Simulation summary

gaseous Ru(acac)2(CO)⁻ (doublet, anion of: bis(acetylacetonato)(carbonyl)ruthenium) was studied in ωB97X-D3(BJ), where its zero-point energy equals 6.373 eV.
Within RPBE on r2SCAN geometries, interstitial Na in amorphous Ta50C25N25 (largest interstitial voids as initial sites, relaxed, arithmetic mean over sites) (remark: not checked against measurements; a learned potential made the glass; the glass settled further at some sites) is found to have a solution energy (against bulk Na) of 1.56 eV.
an isolated system of one neutral nitrogen atom and one neutral neon atom (lowest electronic state found, head-on collision, vs. center-of-mass energy) was studied in scalar-relativistic CCSD(T) (remark: not checked against measurements), where its distance of closest approach (at 1000 eV) equals 0.2641 Å and its distance of closest approach (at 3000 eV) equals 0.1447 Å.
Within PBEsol ΔSCF on r2SCAN+rVV10 geometries, a Zn atom (bonded to 2 Cl, and to 2 O of the surface) of intact adsorbed ZnCl2 on hydroxylated (0001) surface of α-Al2O3 with a bridging OH density of 15.3 nm⁻² (coverage = 0.73/nm2) (remark: not checked against measurements) is found to have a core-level Zn 2p3/2 binding-energy shift (relative to Zn bonded to 2 Cl in gaseous ZnCl2) of -4.53 eV.
An O atom (bonded to 1 In, 1 Ga and 1 Zn; 1.62 Å from the defect) at interstitial H (charge +1; as a hydroxyl; nearest metals Zn at 2.5 Å, In at 2.6 Å, In at 2.6 Å, In at 2.7 Å and Ga at 2.9 Å) in low-density non-crystalline InGaZnO4 (mass density 5.53 g/cm³) was studied in DFT-r2SCAN (remark: not checked against measurements; a learned potential made the glass; without the cell's charged background, about 0.2 eV higher per unit of positive charge; with the core hole its sign may differ), where its initial-state O 1s binding-energy shift (relative to its element's mean in the defect-free film) equals 0.42 eV and its initial-state O 1s binding-energy shift (relative to the same atom without the defect) equals 0.68 eV.
the homogeneous gas-phase silylation step SiH2Cl2 + SiHCl3 → SiHCl2SiCl3 + H2 was studied in r2SCAN-D4//ωB97X-D3(BJ) (remark: not checked against measurements), where its activation enthalpy at 298 K (from separated reactants, singlet path) equals 249.3 kJ/mol.
a freestanding MoS2 monolayer with adsorbed SiH3(NiPr2) (molecular adsorption, coverage 0.72 nm⁻²) was studied in r2SCAN+rVV10, where its shortest nonbonded distance from adsorbate H to surface S equals 2.97 Å.
Ag at the Sn position in tetragonal rutile SnO2 (most favourable atomic arrangement for each defect charge) was studied in DFT-HSE06 (remark: not checked against measurements), where its change in formation energy at a hydrostatic volume change of -1.5% (charge +1, Fermi level at the valence band top) equals -72 meV, its change in formation energy at a hydrostatic volume change of +1.5% (charge +1, Fermi level at the valence band top) equals 64 meV, its change in formation energy at -2% biaxial strain in the (001) plane (charge +1, Fermi level at the valence band top) equals -164 meV, its change in formation energy at +2% biaxial strain in the (001) plane (charge +1, Fermi level at the valence band top) equals 116 meV, its change in formation energy at -1% strain under uniaxial stress along [100] (charge +1, Fermi level at the valence band top) equals -18 meV and its change in formation energy at +1% strain under uniaxial stress along [100] (charge +1, Fermi level at the valence band top) equals 12 meV.
Re at the Zr position in monoclinic ZrO2 (total spin moment of 2 μB in the -1 charge state and 1 μB in the -2 charge state, with a metastable structure in the -2 charge state) was studied in DFT-HSE06 (remark: one charge is never the lowest (negative U); the host also self-traps holes; such energies were too low in their lab check), where its vertical emission energy if radiative (hole capture at charge -2) equals 3.59 eV.
ZnO (P63mc) with F on 2.78% of the O sites (1.2×10²¹ cm⁻³) (periodic array of neutral dopants, at the undoped r2SCAN lattice, no spin-orbit coupling) was studied in HSE06 on r2SCAN geometries (remark: this method missed its lab check), where its optical effective mass along c (undoped host with as many electrons in rigid bands) equals 0.435 m_e and its optical effective mass perpendicular to c (undoped host with as many electrons in rigid bands) equals 0.453 m_e.
Within one-shot HSE06 on r2SCAN+rVV10 orbitals and geometries, a free-standing (100) slab of monoclinic (P21/c) Hf0.5Zr0.5O2 with 2 cation layers (alternating Hf/Zr atomic layers, clean surfaces) (remark: not checked against measurements) is found to have a surface energy (mean of both faces) of 1.58 J/m² and an energy relative to the bulk monoclinic (P21/c) phase of 1352.2 meV per cation.
a single Au atom adsorbed on Ru(0001) with a monolayer of H in the fcc hollow sites was studied in transition-state theory on RPBE (remark: the same calculation in r2SCAN+rVV10 missed its lab check on barriers; the prefactor is assumed, and may be tenfold off), where its rate per path of hopping in the easiest direction (25 °C) equals 6.9e+08 s⁻¹, its rate per path of hopping in the easiest direction (100 °C) equals 5.4e+09 s⁻¹, its rate per path of hopping in the easiest direction (250 °C) equals 6.1e+10 s⁻¹ and its rate per path of hopping in the easiest direction (400 °C) equals 2.5e+11 s⁻¹.